crystal	symmetry	method	remark	result
HfZrO4	No. 2	r2SCAN	-	computed energy gap 4.31 eV
YCu5 (10-10)/germanium (100) stack	-	r2SCAN+rVV10	-	shortest distance across the interface 2.41 angstrom; interfacial dipole energy -1.21 eV
Cmc21 Al4CO4(010) on P63/mmc MoS2(0001)	-	r2SCAN+rVV10	-	work of interfacial separation 0.245 J m-2; shortest distance across the interface 2.94 angstrom; interfacial dipole energy -0.207 eV
tin (100)/cubic carbon (111) stack	-	r2SCAN+rVV10	-	shortest distance across the interface 2.32 angstrom
platinum (110) on top of magnesium metavanadate (001)	-	r2SCAN+rVV10 with HSE06 band edges	this method failed a lab check: a barrier's change between two metals on one substrate	n-type Schottky barrier 0.974 eV; p-type Schottky barrier 3.01 eV
molybdenum (110) on a TiO2-terminated barium titanate (001) (cubic perovskite structure) substrate	-	r2SCAN+rVV10	this method failed a lab check: a work of adhesion's change between two substrates	work of separation (WoS) 2.36 J m-2; Wad (capped at 2γ_metal) 2.36 J m-2; angle of contact 108 deg
LiSi2N3	No. 144	r2SCAN	-	in-plane strain for the best match to the GaN(0001) substrate without symmetry breaking 4.1 %; minimal coincident interface area (MCIA) with GaN(0001) at 2% tolerance 167 Å²; ε_misfit for the best simple lattice match to GaN(0001) without symmetry breaking 4.1 %; misfit strain for the best simple lattice match to GaN(0001) 4.1 %
Zr2Ta2GaB6	R-3m	r2SCAN+rVV10	-	adhesion energy per unit area on Cu(111) calculated with r2SCAN+rVV10 4.53 J m-2
strontium fluoride (110)/RbLaO2 (10-14) stack	-	r2SCAN+rVV10	-	work of interfacial separation 0.847 J m-2; shortest distance across the interface 2.54 angstrom; interfacial dipole energy 0.427 eV
P63/mmc Pt2B(0001) on F-43m AlSb(110), fit 3	-	r2SCAN+rVV10	this method failed a lab check: work of separation	work of interfacial separation 2.18 J m-2
HfRuRh2In2	P3m1	r2SCAN	-	bulk elastic modulus 188 GPa
sodium bromide (100)/Ba3P4 (010) stack, coincidence cell 3	-	r2SCAN+rVV10	-	work of interfacial separation 0.311 J m-2; shortest distance across the interface 2.85 angstrom; interfacial dipole energy 0.318 eV